a dielectric-dependent hybrid+SOC run on interface of Pb0.5Sr0.5HfO3 with strontium zirconate, strained to SrZrO3 (001) (remark: this method failed a lab check: barrier for electrons) finished: electron barrier from the first layer into the second = 0.431 eV
r²SCAN run on interface between crystalline W3ZrC4 and hafnium oxide, with 4.5 interfacial O atoms per nm² (remark: a learned potential made the glass; this method failed its lab check) finished: effective work function = 4.012 eV